Simulation summary

Compound; Space group; Method; Magnetization M [μB/atom]
C₂CrN₂V₃; P6̄m2, #187; r2SCAN; 0.37